{"formula": "Ba8In2Sn", "sg": "C2/m", "xc": "r2SCAN", "maximum ρλ over the transport axes [×10⁻¹⁶ Ω m²]": 144, "degree of transport spin polarisation [%]": 97}
{"formula": "SmCuSb2", "sg": "P4/nmm", "xc": "r2SCAN", "maximum ρλ over the transport axes [×10⁻¹⁶ Ω m²]": 78.9}
{"formula": "Co3Pt5", "sg": "P4/mmm", "xc": "r2SCAN", "magnitude of the spin contribution to the cobalt magnetic moment in the presence of SOC [μB]": 2.22, "magnitude of the spin contribution to the platinum magnetic moment in the presence of SOC [μB]": 0.33, "net μ_spin (SOC) [μB per formula unit]": 7.93}
{"formula": "Y2PI2", "sg": "P-3m1", "xc": "r2SCAN+rVV10", "Y 4d orbital occupancy per atom": 2.1, "P 3p orbital occupancy per atom": 4.0, "EF-referenced center of mass of the occupied P 3p partial DOS [eV]": -3.37, "I 5p orbital occupancy per atom": 5.3, "EF-referenced center of mass of the occupied I 5p partial DOS [eV]": -4.21}